{"compound": "monoclinic AlIn3NP2As", "space_group": "Pm", "method": "PBEsol", "density of states within about 0.4 eV of the Fermi level [states/eV per atom]": 0.091, "highest zone-centre vibration of the computed cell [cm⁻¹]": 462.4, "energy of mixing from Al4NP2As and In4NP2As in the Pm structure [meV/atom]": 51.31}
{"compound": "rhombohedral Ga2Al5As5Sb2", "space_group": "R3m", "method": "PBEsol", "bulk modulus [GPa]": 65}